DFT results

Crystal; Symmetry; Functional; Formation energy [eV per atom]
Na2AgSbO4; P-6m2; revPBE; -0.89